Calculations on a free-standing (1̄11) slab of monoclinic (P21/c) ZrO₂ with 6 cation layers (bare, doped with 1 Y for Zr and 1 interstitial H per 44 Å² cell, dopants in the middle layers) with PBEsol on r2SCAN+rVV10 geometries (remark: not checked against measurements) yield a solution energy (taking up bixbyite Y2O3 and H2O and giving off monoclinic ZrO2) of 0.016 eV per Y and a magnitude of the change on doping in the vacuum-level step of 0.14 eV.
With r2SCAN+rVV10, we obtain for a free-standing (111) film of 6 cation layers cut from polar orthorhombic (Pca21) HfO2 (polar axis c, 1×2 cell, with 2 × (OH⁻ added on the positive face and H⁺ added on the negative face), doped with 2 Y for Hf and 1 O vacancy per 90 Å² cell, dopants in the middle layers) (remark: not checked against measurements) a solution energy (taking up bixbyite Y2O3 and giving off monoclinic HfO2) of 0.620 eV per Y.